gas-phase ligand exchange between In(C₂H₅)₂(CH₃) and Zn(C₂H₅)₂ to form In(C₂H₅)₃ and Zn(C₂H₅)(CH₃) by ωB97X-D3(BJ) => d(In-C) for the reacting bond of reactant 1 2.16 Å, Mayer bond order of the reacting In-C bond in the first reactant 1.03, Hirshfeld partial charge on the In atom of the first reactant 0.58 e, R_Zn–C (reacting bond in reactant 2) 1.96 Å, Zn-C Mayer BO (reacting bond, reactant 2) 0.97, Hirshfeld charge of the zinc atom in the second reactant 0.48 e